Simulation summary

clean β-Ga2O3(010) slab, F atom (bonded to C; F-C 1.33 Å; one of 3 alike) of intact adsorbed hexafluoroacetylacetone (enol), surface coverage 0.73 nm⁻² by r2SCAN ΔSCF on r2SCAN+rVV10 geometries (remark: its lab check passed, but had no case like this; the surface is metastable, as it has a lower form; at best metastable, as a reacted form is lower; a bond of the surface opens) -> BE(F 1s) relative to E_vac of the surface prior to adsorption (single-line experimental calibration) 693.78 eV
a-SiO2 (4.1 F/nm²), surface F atom (bonded to Si, and to Al of the adsorbate; 0.5 Å below the adsorbate-free surface's top heavy atom) beside intact adsorbed AlMe2Cl, surface coverage 0.69 nm⁻² by HSE06 ΔSCF on r2SCAN+rVV10 geometries (remark: its lab check passed, but had no case like this; one small patch, and a learned potential made the glass; the surface is metastable, as it has a lower form; at best metastable, as a reacted form is lower) -> BE(F 1s) relative to E_vac of the surface prior to adsorption (single-line experimental calibration) 694.32 eV
bixbyite-phase In2O3 (111) surface after fluorination (3.4 × 10¹⁴ bridging F atoms/cm²), F atom (in F5Mo; bonded to Mo, and to In of the surface; F-Mo 2.08 Å, F-surface In 2.12 Å) of reacted MoF6 (split into F5MoO (with O from the slab, on In) and F (on In)), surface coverage 0.56 nm⁻² by HSE06 ΔSCF on r2SCAN+rVV10 geometries (remark: its lab check passed, but had no case like this; other products may be lower) -> BE(F 1s) relative to E_vac of the surface prior to adsorption (single-line experimental calibration) 690.35 eV
structurally distorted (100)-oriented cubic TaN with a bare surface, F atom (bonded to C, and to Ta of the surface) of intact adsorbed CHF3, surface coverage 0.65 nm⁻² by RPBE ΔSCF on r2SCAN+rVV10 geometries (remark: its lab check passed, but had no case like this; the thin slab distorts; the surface is metastable, as it has a lower form; the slab is probably too thin, so it may be 0.4 eV off) -> F 1s binding energy (referenced to the Fermi level, calibrated to one measured line) 688.98 eV
hydroxylated MgO(111), with 13.1 bridging OH per nm², F atom (in F5W; bonded to W; accepting 2 H bonds from O; one of 5 alike) of reacted WF6 (split into F5OW (with O from the slab, with no bond to the surface) and F (on Mg)), coverage 1.09 per nm² by r2SCAN ΔSCF on r2SCAN+rVV10 geometries (remark: its lab check passed, but had no case like this; other products may be lower) -> BE(F 1s) relative to E_vac of the surface prior to adsorption (single-line experimental calibration) 687.94 eV
bare (001) surface of C54-TiSi2, F atom (bonded to Si and Ti of the surface) of reacted SF4 (split into S (on Si and Ti), 3 × F (on Ti) and F (on Si and Ti)), surface coverage 0.64 nm⁻² by r2SCAN ΔSCF on r2SCAN+rVV10 geometries (remark: its lab check passed, but had no case like this; the thin slab distorts; the surface is metastable, as it has a lower form; other products may be lower) -> F 1s binding energy (referenced to the Fermi level, calibrated to one measured line) 685.16 eV
bare monoclinic HfO2(001), F atom (bonded to C, and to Hf of the surface; F-C 1.43 Å, F-surface Hf 2.43 Å) of intact adsorbed hexafluorobutadiene, coverage 0.95 per nm² by PBEsol ΔSCF on r2SCAN+rVV10 geometries (remark: its lab check passed, but had no case like this; the surface is metastable, as it has a lower form; at best metastable, as a reacted form is lower; a bond of the surface opens) -> BE(F 1s) relative to E_vac of the surface prior to adsorption (single-line experimental calibration) 692.82 eV
bare (-111) surface of monoclinic ZrO2, F atom (in F4W; bonded to W; one of 2 alike) of the adsorbed product of the step WF5* → WF4* + F* (earlier: WF6 dissociates at its bond to F), surface coverage 0.75 nm⁻² by PBEsol ΔSCF on r2SCAN+rVV10 geometries (remark: its lab check passed, but had no case like this; the product may have lower forms) -> BE(F 1s) relative to E_vac of the surface prior to adsorption (single-line experimental calibration) 690.64 eV
Al2O3/GaN(0001) stack, added F atom (bonded to 2 Ga at 1.90 to 1.95 Å with an angle of 142°; 0.4 Å into the GaN from the interface at the Ga face (0001) of GaN) at an N vacancy with added F (charge 0; 0.4 Å into the GaN from the interface at the Ga face (0001) of GaN) in a stack by PBEsol ΔSCF on HSE06 geometries (remark: atoms' shifts narrowly missed their lab check; one small model of the interface; the glass has partly ordered) -> F 1s line position on the binding-energy scale (GaN VBM at zero, calibrated to one measured line) 684.37 eV
hydroxylated hexagonal (wurtzite) ZnO(10-10) with terminal OH at 3.0, bridging OH at 3.0 and H2O at 3.0 per nm², F atom (in C5HF6O2; bonded to C; one of 6 alike) of reacted hexafluoroacetylacetone (enol) (split into C5HF6O2 (on Zn) and H (on O)), surface coverage 0.75 nm⁻² by PBEsol ΔSCF on r2SCAN+rVV10 geometries (remark: its lab check passed, but had no case like this; other products may be lower) -> BE(F 1s) relative to E_vac of the surface prior to adsorption (single-line experimental calibration) 692.98 eV
bare GaAs (110) substrate, F atom (bonded to As of the surface) of reacted F2 (split into F (on As) and F (on Ga)), surface coverage 0.74 nm⁻² by HSE06 ΔSCF on r2SCAN+rVV10 geometries (remark: its lab check passed, but had no case like this; other products may be lower) -> BE(F 1s) relative to E_vac of the surface prior to adsorption (single-line experimental calibration) 689.30 eV
adsorbate-free Ge(100) with buckled Ge-Ge dimers in a p(2×2) arrangement, F atom (in F4W; bonded to W; F-W 1.93 Å; one of 2 alike) of the adsorbed product of the step WF5* → WF4* + F* (earlier: WF6 dissociates at its bond to F), surface coverage 0.78 nm⁻² by HSE06 ΔSCF on r2SCAN+rVV10 geometries (remark: its lab check passed, but had no case like this; the product may have lower forms; less sure, as electrons probably drifted into a level that the hole pulls down) -> BE(F 1s) relative to E_vac of the surface prior to adsorption (single-line experimental calibration) 688.49 eV